Computed values

Q: What does MACE-MPA-0 (machine-learned potential) give for Bi12ZrO20 (I23, no. 197) (remark: without LO-TO splitting)?
A: The top zone-centre optical mode is 630 cm-1.

Task: estimate the PBEsol result for Rh4CoAl5 (P4/mmm, no. 123) (remark: without LO-TO splitting).
Answer: top zone-centre optical mode 421 cm-1